| Formula | Symmetry | Case | Theory | Remark | Result |
|---|---|---|---|---|---|
| amorphous Ti₀.₉Al₀.₁O₁.₉₅/GaN | - | - | r²SCAN | a learned potential made the glass | gate dielectric density 3.153 g/cm^3; relative permittivity of the insulating film at optical frequencies 4.280 |
| 12R-Cs₂NaAlF₆ | - | mobile holes (h⁺) | HSE06 with spin–orbit coupling | The holes are so heavy that they may hop rather than move in bands, which the calculation assumes | thermopower at 900 K for a doping level of 1e+18 cm⁻³ 932 μV K⁻¹; thermopower at 900 K for a doping level of 1e+19 cm⁻³ 734 μV K⁻¹; thermopower at 900 K for a doping level of 1e+20 cm⁻³ 536 μV K⁻¹; thermopower at 900 K for a doping level of 1e+21 cm⁻³ 340 μV K⁻¹ |
| P-62m Pd2Si(10-10) on P42/mnm IrO2(100) | - | - | r2SCAN+rVV10 | - | work of separation W_sep 2.62 J m-2; shortest distance across the interface 1.67 Å; junction contact potential -1.40 eV |
| Yb on O-terminated diamond(110) | - | - | r²SCAN | - | interface energy per unit area -2.51 J m-2 |
| NbCoRuIn | F-43m | - | r2SCAN with spin–orbit coupling | - | magnetocrystalline anisotropy coefficient -0.23 MJ/m³; E_MCA -0.088 meV per magnetic atom |
| Ca₂Au₆In | #164 | - | r²SCAN | - | magnitude of CQ(Au) 118 MHz; frequency of the uppermost Au NQR line 59.3 MHz |
| Nb₂OsB₂ | #128 | 189Os Mössbauer effect | r²SCAN | - | Os quadrupole coupling constant -2.63 mm/s; principal EFG component Vzz at the Os site -3.69 ×10²¹ V/m²; EFG asymmetry parameter η at the Os site 0.00 |
| C-type lanthana | - | conduction electrons | HSE06 with spin–orbit coupling | - | thermopower at 900 K for a doping level of 1e+21 cm⁻³ -61 μV K⁻¹ |
| Y₂NiAu | #11 | - | r²SCAN | - | principal EFG component Vzz at the Au site -19.9 ×10²¹ V/m²; EFG asymmetry parameter η at the Au site 0.63 |
| LaBiS | #139 | - | r2SCAN+rVV10 | - | visible transmittance T_vis at a film thickness of 10 nm 46 % |
| NiPt₃ | #25 | - | r²SCAN | - | principal EFG component Vzz at the Ni site 0.44 ×10²¹ V/m²; EFG asymmetry parameter η at the Ni site 0.32; magnitude of CQ(Ni) 1.71 MHz; frequency of the uppermost Ni NQR line 0.870 MHz |
| interface between CuAu(101) and AlPO₄(101̄2) | - | - | r2SCAN+rVV10 | this method failed a lab check: a work of adhesion's change between two substrates | work of separation W_sep 0.56 J m-2; work of adhesion (capped at twice the metal surface energy) 0.56 J m-2; Young–Dupré contact angle 127 deg |
| MoNiAsO | #59 | - | r²SCAN | - | average volume per atom 12.0 Å³/atom |
| amorphous Al₀.₈Nb₀.₂O₁.₇/GaN | - | - | r²SCAN | a learned potential made the glass | gate dielectric density 3.214 g/cm^3; relative permittivity of the insulating film at optical frequencies 2.945 |
| Sc₂Cr₂C₃ | #12 | - | r²SCAN | - | paramagnetic Curie–Weiss temperature 132 K |
| Li4GeIrO6 | C2 | 193Ir Mössbauer spectrum | r²SCAN | - | quadrupolar splitting for Ir -4.73 mm/s; principal EFG component Vzz at the Ir site -30.3 ×10²¹ V/m²; EFG asymmetry parameter η at the Ir site 0.26 |
| ZrOsSi | #62 | - | r²SCAN | - | magnitude of CQ(Os) 241 MHz; frequency of the uppermost Os NQR line 134 MHz |
| barium tetragermanate | #150 | aluminum atom occupying a germanium lattice site (AlGe), site 1a at 0 0 0, in the growth that favours it most | r2SCAN with HSE06 band edges | - | formation energy E_f of the defect with charge 0 for a Fermi level at the top of the valence band 1.58 eV; formation energy E_f of the defect with charge -1 for a Fermi level at the top of the valence band 3.28 eV |
| Cu3Ni(OH)6Cl2 | R-3m | at 300 K | r2SCAN+U | - | anharmonic linewidth/frequency (heat-capacity-weighted, %) 1.6 |
| Rb₃Sb₂Br₉ | #164 | - | r2SCAN with spin–orbit coupling | - | undoped Seebeck coefficient at 900 K 13 μV K⁻¹ |
| Ta₃Hf/amorphous SiO₂ interface | - | - | r²SCAN | a learned potential made the glass; the effective work function missed its lab check | work of separation with slabs frozen at the interface geometry 2.746 J m-2 |
| Zr₅Fe₆Al | #71 | - | r²SCAN | - | spin-wave bandwidth 803 meV; spin-wave stiffness 939 meV Å²; Aex 15 pJ/m |
| CaFe₂Si₂B | #123 | - | r²SCAN | - | TN 746 K |
| SrCuNpS₃ | #63 | - | r²SCAN | - | Cu 3d orbital occupancy per atom 9.7; occupied Cu 3d band center relative to the valence band maximum -2.92 eV; Np 6d orbital occupancy per atom 2.1; Np 5f orbital occupancy per atom 4.2; occupied Np 5f band center relative to the valence band maximum -0.69 eV; S 3p orbital occupancy per atom 4.9 |